{"formula": "MoSTe", "sg": "R3m, No. 160", "case": "freestanding sheet, 4 monolayers", "xc": "WC", "remark": "doubtful", "vacuum work function [eV]": 5.85}